Calculated properties

When the gadolinium yttrium iodide GdYI6 (R-3) is calculated with r²SCAN+rVV10, the energy of formation is -1.55 eV per atom.